Computed values

non-crystalline Ni54Al36N10, melt-quenched, begun with parallel moments
functional: PBEsol
remark: a learned potential made the glass
typical distance from N to the nearest N: 2.85 Å
typical distance from N to the nearest Al: 1.89 Å
typical distance from N to the nearest Ni: 1.97 Å
typical distance from Al to the nearest Al: 2.74 Å
typical distance from Al to the nearest Ni: 2.36 Å
typical distance from Ni to the nearest Ni: 2.40 Å